DFT results

Task: estimate the DFT-HSE06 result for As on N's site next to interstitial F in wurtzite GaN (P63mc) (charge 0, spin 1/2, about Cs symmetry, nucleus: Ga with 4 N at 1.93 to 1.95 Å, 4.5 Å from the atom with the most spin, mean of 2 alike) (remark: this charge is never the stable one; rough, as it's sensitive to the k-mesh; the isotropic part lacks core polarization).
Answer: isotropic ⁶⁹Ga hyperfine coupling a -9.14 MHz and axial ⁶⁹Ga hyperfine coupling b (A∥ = a + 2b) 1.99 MHz